Hf₅Hg₄Al (P4/mmm, tetragonal) / r2SCAN+SOC / energy of formation: -0.21 eV/atom
TaWZr₂S₈ (P3m1, trigonal) / PBEsol (remark: doubtful: it includes the strain energy of another functional's geometry) / energy of formation: -1.20 eV/atom
ZrNi₂Si₂ (I4/mmm, tetragonal) / LDA / energy of formation: -0.91 eV/atom
Fe₃Mn₂Pt₄Ag₃ (P2/m, monoclinic) / r²SCAN (remark: doubtful: it includes the strain energy of another functional's geometry) / energy of formation: -0.07 eV/atom